Simulation summary

Within r²SCAN+D3(BJ), ordered In0.5Al0.5As0.75P0.25 (space group Amm2) is found to have a volume per atom of 24.5 A^3/atom.
Within DFT-LDA, GaPtCa2O6 (space group R-3) (pressure: 12 GPa) is found to have a volume per atom of 10.3 A^3/atom.